Crystal  Space group  System  Functional  Remark  Result
a-In-Ga-O (cation ratio In:Ga = 3:1)  -  O atom (bonded to 2 In and 1 Ga; 3.92 Å from the defect) at interstitial H (charge +1; as a hydroxyl; nearest metals In at 2.5 Å, In at 2.7 Å, In at 2.9 Å, In at 3.2 Å and In at 3.3 Å)  r2SCAN  such values missed their lab check; a learned potential made the glass  electric quadrupole coupling constant C_Q of the O-17 nucleus 6.10 MHz; EFG asymmetry parameter η 0.03
clean (10-10) face of ZnO in the wurtzite structure  -  etch step (*Cl)2(*O)2(*OH)Zn → the surface without it + ZnCl2(g) (ZnCl2 leaving; once the site has reacted with 2 HCl), simulation cell of 1.34 nm²  r2SCAN+rVV10  not checked against measurements  reaction energy to separated products 3.37 eV
Bi_1 on clean TaC(100)  -  -  r2SCAN+rVV10  this method missed its lab check on metal adatoms  E_ads (vs. isolated atom, negative = bound) -2.839 eV
SiHCl₃ on Si-terminated tetragonal WSi₂(112) in the presence of preadsorbed fluorine (14.5 × 10¹⁴ atoms/cm²)  -  in-plane cell area 1.24 nm²  rev-vdW-DF2  the surface itself rearranges; the layer rearranges into a lower form than its reference; the layer has a lower arrangement that the search missed; may include a further rebuilding of the surface  adsorbate net charge from Bader charge analysis 0.04 e; adsorption-induced work function shift Δφ 0.02 eV; top harmonic vibrational frequency of the adsorbed species 2148 cm-1
hydroxylated (-111) surface of monoclinic ZrO₂ with 4.5 bridging OH groups per nm²  -  surface Zr atom (bonded to 6 O, and to Br of the adsorbate; 1.5 Å below the adsorbate-free surface's top heavy atom; one of 2 alike) beside the adsorbed product of the step O-H* + ZrBr4 → O-ZrBr3* + HBr, adsorbate coverage of 0.75 per nm²  PBEsol ΔSCF on r2SCAN+rVV10 geometries  its lab check passed, but had no case like this; the product may have lower forms; less sure for a transition metal in a compound  Zr 3d5/2 chemical shift referenced to the substrate's own Zr 3d5/2 line -0.19 eV
thermal ALD of CuAl on Al/Cu-terminated η2-CuAl(001) (axes b < c < a) from [Cu(Me-amd)]2, then Al(N(CH3)2)3, then H2  -  doses: 10 Pa for 2 s then 100 Pa for 10 s then 100 Pa for 10 s, with 5 s purges, Me-amd: N,N'-dimethylacetamidinate  a mean-field microkinetic model on optB88-vdW//rev-vdW-DF2 (worse than guessing on published processes)  this model missed its lab check; growth from the precursor alone may be false; the precursor already loosens a ligand as it lands; the model has no sink for the precursor's carbon, so any that stays limits growth; self-limited growth, off the film's composition, with solid AlN favoured  net growth per cycle (GPC) of Al at 100 °C 0.15 atoms/nm²; net growth per cycle (GPC) of Cu at 100 °C 3.2 atoms/nm²
bare Cu(111)  -  Al atom (bonded to 3 H and N, and to 3 Cu of the surface) of intact adsorbed AlH3(NMe3), coverage 1.14 per nm²  RPBE ΔSCF on r2SCAN+rVV10 geometries  its lab check passed, but had no case like this; its calibration, in a metal, may not carry over; at best metastable, as a reacted form is lower  Al 2p3/2 binding energy (referenced to the Fermi level, calibrated to one measured line) 73.33 eV
amorphous 1:3:2 indium-gallium-zinc oxide  -  metal atom (of those within 4 Å) whose 1s level changes most at an O vacancy (charge +2)  r2SCAN  such values missed their lab check; a learned potential made the glass; some sites include a lasting rearrangement of the glass  mean abs(C_Q) of ⁷¹Ga for 14 sites with Ga as that atom 28.4 MHz; minimum absolute ⁷¹Ga quadrupolar coupling constant C_Q among 14 sites where that atom is Ga 7.4 MHz; largest magnitude of the ⁷¹Ga quadrupole coupling constant C_Q over 14 sites where the metal is Ga 63.5 MHz; standard deviation (1σ) of the magnitude of the ⁷¹Ga quadrupolar coupling constant C_Q over 14 sites where that atom is Ga 15.2 MHz
TiSi  Pnma  I trapped at a vacancy of Ti, I next to 6 Si and 4 Ti, host Si displaced off the lattice sites  r2SCAN  -  energy quantum of the softest of the three localised iodine vibrations with the host held fixed 19 meV; I vibrational energy ħω (middle of three modes, frozen host lattice) 20 meV; highest I vibrational frequency ħω in the rigid-lattice approximation 23 meV
bare La₂O₃(0001) in its hexagonal polymorph  -  ordered monolayer of the amine C10H6F17N (R-NH2 → RNH2*, R = 1H,1H,2H,2H-perfluorodecyl), areal density 2.49 nm⁻², 1-molecule supercell  r2SCAN+rVV10 on rev-vdW-DF2 geometries  this kind of calculation missed its lab check; such changes were mostly too negative  ΔΦ (vacuum level shift, no band bending) -0.55 eV
a-In-Zn-O (cation ratio In:Zn = 2:1)  -  Zn atom (bonded to 3 O; to 4 O without the defect; 2.75 Å from the defect) at interstitial H (charge -1; as a hydroxyl; nearest metals In at 2.4 Å, In at 2.6 Å, Zn at 2.7 Å, Zn at 2.7 Å and In at 2.8 Å)  HSE06 on r2SCAN geometries  such values missed their lab check; a learned potential made the glass; it may ionize in a larger cell; metals trap two of the electrons, and in HSE06 such forms are almost never as stable as charge +1  zinc-67 quadrupolar coupling C_Q 31.5 MHz
OSG (SiCOH) with one methyl group per Si atom (modeled as Si₂₂C₂₂O₃₃H₆₆)  -  one Kr atom, diffusion bottleneck in a single cell, its center 1.68 Å from the closest atom of the guest-free glass, closest contact d(Kr–H) = 2.71 Å  transition-state theory on r2SCAN+rVV10  not checked against measurements; the glass is a bond-switching model; the gas only turns or shifts at the saddle; the top is approximate, as no saddle converged; uncertain by an order of magnitude or more; a real film may be far more permeable  decadic logarithm of the gas permeability coefficient in mol·m⁻¹·s⁻¹·Pa⁻¹ for that cell at infinite dilution and 25 °C -20.3; decadic logarithm of the gas permeability coefficient in mol·m⁻¹·s⁻¹·Pa⁻¹ for that cell at infinite dilution and 200 °C -17.9; decadic logarithm of the gas permeability coefficient in mol·m⁻¹·s⁻¹·Pa⁻¹ for that cell at infinite dilution and 400 °C -16.7
amorphous 2:1:2 indium-gallium-zinc oxide  -  O atom (bonded to 3 In; 3.61 Å from the defect) at an O vacancy (charge +2; the missing O was bonded to 2 In, 1 Ga and 1 Zn; nearest metals Ga at 1.6 Å, Zn at 2.1 Å, In at 2.6 Å, In at 2.8 Å and Zn at 3.4 Å)  r2SCAN  not checked against measurements; a learned potential made the glass; without the cell's charged background, about 0.2 eV higher per unit of positive charge; with the core hole its sign may differ  initial-state O 1s core-level binding energy shift relative to the O average in the defect-free film -0.40 eV; change in the atom's initial-state O 1s binding energy on introducing the defect 0.09 eV
a-In-Zn-O (cation ratio In:Zn = 1:2)  -  Zn atom (neighbours O at 1.99, 2.05, 2.06 and 2.07 Å; H at 1.82 Å; nearest metal Zn at 2.89 Å; 1.82 Å from the defect) at interstitial H (charge -1; as H on metal; nearest metals Zn at 1.8 Å, In at 2.0 Å, Zn at 2.8 Å, Zn at 3.0 Å and In at 3.0 Å)  HSE06 on r2SCAN geometries  such values missed their lab check; a learned potential made the glass; usually not the lowest form at this charge  zinc-67 quadrupolar coupling C_Q 11.7 MHz; EFG asymmetry parameter η 0.69
zinc- and tin-codoped wurtzite GaN, with 12.5% and 12.5% of cation sites occupied, respectively  -  stress-free, single Ga₃₆Zn₆Sn₆N₄₈ special quasirandom structure, collective polarization reversal through the hexagonal-BN-like intermediate  PBEsol  not checked against measurements  activation barrier for ferroelectric switching 383.3 meV per formula unit; energy of the switched state relative to the initial state, with the dopant sites unchanged -2.3 meV per formula unit; spontaneous polarisation along c, taken as half the switched charge 129.1 μC cm⁻²
clean iridium (111) surface  -  ordered monolayer of the alkyne C8H6 (R-C≡CH → RCC* + ½ H2, R = phenyl)  rev-vdW-DF2  not checked against measurements; a thicker slab probably binds a little more strongly; a small difference, which magnifies errors  energy change per molecule added on taking the packing density from 3.93 to 4.49 per nm² (negative if energy is released) -1.3 eV; energy change per molecule added on taking the packing density from 4.49 to 5.24 per nm² (negative if energy is released) -0.8 eV
a free-standing (001) film of 6 cation layers cut from monoclinic (P21/c) Hf0.5Zr0.5O2  -  Hf and Zr in alternate planes, 2×1 cell, bare, doped with 2 N for O and 1 O vacancy per 53 Å² cell, dopants in the second cation layer at the face with the lower vacuum level before doping  PBEsol on r2SCAN+rVV10 geometries  not checked against measurements  nitrogen doping energy ΔE for film + NH₃ → doped film + H₂O 2.891 eV per N; vacuum-level offset relative to its undoped value (high-E_vac face minus low-E_vac face, labelled prior to doping) -0.13 eV
cuprite (Cu₂O)  -  complex formed by the oxygen vacancy and interstitial hydrogen, charge state +1  r2SCAN  the H fills the vacancy  mean Bader charge per atom for 4 Cu atoms lying 1.6 Å from the defect center 0.42 e; net atomic charge from Bader analysis for one Cu atom 3.4 Å from the center of the defect 0.57 e; mean Bader charge per atom for 10 Cu atoms lying 3.5 Å from the defect center 0.57 e; net atomic charge from Bader analysis for one O atom 3.6 Å from the center of the defect -1.09 e
InP  -  complex formed by a phosphorus-on-indium antisite defect and the indium vacancy, charge -1, Cs symmetry, local vibrational mode: the 10th highest of 10 found about its light atoms, in a phonon gap  r2SCAN  its lab check passed, but had no case like this; further local modes may be missing  harmonic wavenumber 187 cm-1
Al₄Sb₃As  #215  interstitial tantalum, chemically ordered alloy  r2SCAN+rVV10  -  Bader charge on Ta for defect charge state q = +2 0.63 e; Bader charge on Ta for defect charge state q = +1 0.32 e; Bader charge on Ta for defect charge state q = 0 0.10 e
otherwise clean AlN(10-10)  -  reaction NH3(g) + H* → NH2* + H2(g) (exchange with a surface group; the molecule's H atom bonds to the surface group's H atom, and the rest of the molecule stays on the surface) at a surface Al atom, 1.23 nm² cell  ωB97M-V//r2SCAN+rVV10  not checked against measurements; a higher saddle may lie on the way; the barrier may be largely the molecule's release from another site; the saddle covers only a later part of the step; the saddle covers only part of the step; the saddle may be that of another motion  backward barrier from the adsorbed products 0.03 eV
Zn₇MgSe₈  #216  interstitial carbon, chemically ordered alloy  r2SCAN with HSE06 band edges  a lower state may be missing  E_ZPL (electron capture, initial charge +1) 1.48 eV; d_FC (electron capture, initial charge state +1) 0.41 eV; mean phonon energy E_ph for capture of an electron by the +1 charge state 44 meV; lower bound on the Huang–Rhys factor S for electron capture in charge state +1 9.3; classical barrier for nonradiative electron capture in the +1 charge state 0.71 eV; spectral width of the emission at T = 300 K (e⁻ capture, initial q = +1) 0.38 eV
SiH₃CH₃ on MnP-type RhSi(011) (axes b < a < c), Si termination, precovered with 12.6 Si per nm²  -  in-plane cell area 1.58 nm²  rev-vdW-DF2  the search may have missed a lower arrangement of the layer  adsorbate net charge from Bader charge analysis -0.03 e; adsorption-induced work function shift Δφ -0.03 eV; top harmonic vibrational frequency of the adsorbed species 3018 cm-1
Ru substituting for Cu at the coincidence interface of Al-terminated θ-CuAl2(001) with O-terminated α-quartz SiO2(0001)  -  substituting for Cu 2.3 Å from the interface plane, one solute atom per 1.08 nm², matched at 3:5 surface cells, rotated by 15°, SiO2 strained by 3.5% and -0.4%  r2SCAN  not checked against measurements; an idealized interface, with no sites tried inside the SiO2; the partner has distorted  E_seg relative to a substitutional site in bulk CuAl₂ (negative if bound) 0.13 eV